First-principles data

WMoO6 (space group Cmm2) by PBE (remark: doubtful) => mean electron effective mass 0.43 m_e
MgZn5O6 (space group P31m), -1.5% biaxial strain in the (0001) plane by optB88-vdW => mean electron effective mass 0.19 m_e
BaSrHf2O6 (space group #225) by PBE (remark: doubtful: the cell's symmetry or starting geometry may have kept it from a lower structure) => mean electron effective mass 0.47 m_e
CdZnGeO4 (space group Imma), +1.5% biaxial strain in the (010) plane by mBJ => mean electron effective mass 0.33 m_e
KZnCO3F (space group P-6m2) by r²SCAN+rVV10 => mean electron effective mass 0.42 m_e
tetragonal OsGa$_3$ (space group #136) by GLLB-SC => mean electron effective mass 0.63 m_e
orthorhombic ScGaAlN$_3$ (space group #44) by revPBE => mean electron effective mass 0.51 m_e
calcite LuBO3 (space group R-3c) by MS2 => mean electron effective mass 0.46 m_e
wurtzite gallium monophosphide (space group #186), -0.8% biaxial strain in the (10-10) plane by LDA => mean electron effective mass 0.17 m_e; vs measured: unstrained GaP (F-43m): electron mass 0.35 m_e (298 K)
triclinic NaH$_4$N$_3$C$_3$O$_4$ (space group #2) by r²SCAN+D3(BJ) (remark: doubtful) => mean electron effective mass 5.13 m_e
orthorhombic SiSe$_2$ (silicon(IV) selenide) (space group #72), -2.4% uniaxial strain along [001] by PBE+D3(BJ) => mean electron effective mass 0.58 m_e
orthorhombic TiWO$_5$ (space group #31), +1.6% biaxial strain in the (001) plane by PBE => mean electron effective mass 0.99 m_e
ScGaP2O8 (space group P-4), -1% biaxial strain in the (001) plane by r²SCAN => mean electron effective mass 0.67 m_e
orthorhombic SnGeSi$_2$O$_8$ (space group #65), +1.6% biaxial strain in the (001) plane, other dimensions held by PBE => mean electron effective mass 0.26 m_e
defect chalcopyrite zinc selenogallate, +3% biaxial strain in the (001) plane, other dimensions held by PBE => mean electron effective mass 0.13 m_e
Sc2InN3 (space group P-3m1), at 1.5 GPa by PBE => mean electron effective mass 0.52 m_e